crystal & symmetry & case & method & remark & result \\
\hline
ZB Al0.75Sc0.25N:Ti,C (8.33% of cations replaced by Ti, 8.33% of anions by C) & - & fully relaxed Al32Sc12Ti4C4N44 supercell, one special quasi-random structure & r²SCAN+rVV10 & - & ECN(N) 3.9; d_mean(N), bond length 1.945 angstrom; ECN(C) 3.9; d_mean(C), bond length 1.986 angstrom \\
In-doped polar orthorhombic ZrO2 (Pca2₁) with In on 6.25% of cation sites and charge-compensating vacancies on 1.56% of O sites & - & (001) film, +2% biaxial strain, one Zr30In2O63 SQS, lowest-barrier unconstrained switching path found, 32 f.u. & r²SCAN+rVV10 & the saddle is unconfirmed & transition-state volume per cation 35.28 Å3; theoretical energy band gap (at the transition state) 3.78 eV \\
perovskite CaTiO3 with 6 Ba for Ca and 6 Hf for Ti in 8 formula units & - & one quasi-random cell, stress-free, space group P1, pseudocubic axes a ≤ b ≤ c & DFT (PBEsol) & not checked against measurements & a-axis length 4.073 angstrom; unit-cell edge length b 4.083 angstrom; cell parameter along the c axis 4.112 angstrom; volume per formula unit 68.38 Å3 \\
gas-phase reaction In(CH3)2F + HF → In(CH3)F2 + CH4 & - & - & transition-state theory with Eckart tunneling on ωB97M-V//ωB97X-D3(BJ) & this method missed its lab check on rates & base-10 logarithm of the high-pressure-limit probability of reaction per collision at 100 °C -7.8; base-10 logarithm of the high-pressure-limit probability of reaction per collision at 200 °C -7.0; base-10 logarithm of the high-pressure-limit probability of reaction per collision at 300 °C -6.4; base-10 logarithm of the high-pressure-limit probability of reaction per collision at 400 °C -6.0 \\
one adsorbed Mg atom on an Cu(110) substrate & - & - & transition-state theory on r²SCAN+rVV10 & this method missed its lab check on barriers; only a scale, as the barrier is under 3 kT & single-path hopping rate in the most favorable direction at 250 °C 1.6e+11 s⁻¹; single-path hopping rate in the most favorable direction at 400 °C 3e+11 s⁻¹ \\
beta-silicon nitride & - & substitutional vanadium on the Si site, charge -1, spin 1, about Cs symmetry, nucleus: Si with 4 N at 1.67 to 1.75 Å, 3.07 Å from the atom with the most spin, mean of 2 alike & r²SCAN on HSE06 geometries & - & spin-up minus spin-down electron count in the atom's Voronoi cell 0.010 electrons \\
bare Al(111) & - & band of the Al-F stretch of F bonded to Al and Mo (the lower in wavenumber of 2 such; 3 modes per cell) at the reacting site after the step MoF6 → MoF5* + F*, 1.1 nm² cell & DFT (PBEsol) & the product may have lower forms & ⟨d⟩ of the stretching bonds 1.828 angstrom \\
second transition state in the aqueous oxidation of the Si-Ge bond of Si(OH)3-GeH3 (a cluster model of SiGe) by H2O2 with NH3 & - & 3 further explicit waters, etchant at 1 mol/L, its parts already together, multistep oxidation; at this point: Ge-O forms, Si-Ge breaks, O-O breaks and H transfer & ωB97M-V/SMD//B3LYP-D4 & - & Wiberg bond index of the Si–Ge bond to the leaving group 0.56; central Si atomic charge (IAO) 1.67 e; IAO charge q(Ge) of the leaving atom 0.05 e \\
amorphous In-Ga-Zn-O (In:Ga:Zn = 1:4:1) & - & O atom (neighbours Ga at 1.80 Å (which has 4 O), Ga at 1.83 Å (4 O); 2.56 Å from the defect) at interstitial H (charge -1; as H on metal; nearest metals Ga at 1.7 Å, Zn at 1.9 Å, Ga at 2.5 Å, Ga at 2.6 Å and Ga at 3.2 Å) & HSE06 ΔSCF on r²SCAN geometries & not checked against measurements; a learned potential made the glass; usually not the lowest form at this charge; without the cell's charged background, about 0.2 eV higher per unit of positive charge & XPS chemical shift ΔE_b of the O 1s level relative to its mean in the defect-free film -0.75 eV \\
wurtzite AlN & P63mc & Hf on Al's site next to Y on Al's site, charge -1, spin 1, about Cs symmetry, nucleus: Hf with 5 N at 2.08 to 2.85 Å, part of the defect and with the most spin & hybrid DFT (HSE06) & - & spin-up minus spin-down electron count in the atom's Voronoi cell 0.655 electrons; N_s↑ − N_s↓ in the atom's PAW sphere 0.006 electrons; PAW-sphere p spin population of the atom 0.021 electrons; integrated d spin density inside the atomic PAW sphere 0.413 electrons \\
hafnia (HfO2) & Pca21, #29 & decohesion between adjacent (010) planes, polar orthorhombic structure, axes b < c < a, cut between atomic planes 0.71 Å apart, with O outermost on both sides & DFT (r2SCAN) & - & broken-bond density 15.1 per nm²; longitudinal modulus along the plane normal 430 GPa \\
alpha-aluminum oxide & - & Cu interstitial defect paired with substitutional Ca on the Al site, charge +1, spin 1/2, about C1 symmetry, nucleus: O with 1 Cu at 1.86 Å, 3 Al at 1.87 to 2.08 Å and 1 Ca at 2.31 Å, 1.86 Å from the atom with the most spin & hybrid DFT (HSE06) & - & PAW-sphere p spin population of the atom 0.089 electrons \\
Si vacancy near the relaxed Si0.75Ge0.25(001)/SiO2 interface & - & 1.2 Å into the Si0.75Ge0.25 from interface 1, at a site bonded to 1 Ge + 1 O + 2 Si, Fermi level at the VBM of Si0.75Ge0.25, against Si & HISS & one site in one model; includes a wider rearrangement of the stack; not checked against measurements & E_f (q = +2) 4.17 eV \\
amorphous In-Ga-Zn-O (In:Ga:Zn = 3:2:1) & - & O atom (bonded to 3 In and 1 Ga; 2.80 Å from the defect) at an O vacancy holding one H (charge +1; as H on metal; the missing O was bonded to 1 Ga and 3 Zn; nearest metals Ga at 1.8 Å, Zn at 2.1 Å, Zn at 2.4 Å, Zn at 2.5 Å and In at 3.2 Å) & HSE06 on r²SCAN geometries & such values missed their lab check; a learned potential made the glass & ¹⁷O quadrupole coupling C_Q (eQV_zz/h) 2.91 MHz \\
reaction Ir(C2H4)2(Cp)* → Ir(C2H4)(Cp)* + C2H4* on Ir(111) precovered with 1.2 (Cp) per nm² & - & 1.61 nm² surface supercell & r²SCAN+rVV10//rev-vdW-DF2 & the same calculation in rev-vdW-DF2 missed its lab check on clean surfaces' barriers; no saddle was found on the path; it binds differently on the clean surface; the clean surface's value is doubtful & shift in the gas-referenced energy maximum of the proposed path relative to the clean surface 0.60 eV \\
EtOH adsorbed on bare Ge(111), with adatoms and rest atoms (2×2) & - & coverage 0.60 per nm², intact & rev-vdW-DF2//r²SCAN+rVV10 & the same calculation in r2SCAN+rVV10 missed its lab check & adsorption energy, defined as E(adsorbate/surface) − E(surface) − E(free adsorbate) -0.42 eV \\